Task: estimate the DFT (PBEsol) result for F6 Mn1 Sn1 in P-1 (remark: not the ground state).
Answer: largest local magnetic moment (spin contribution) 4.318 Bohr magnetons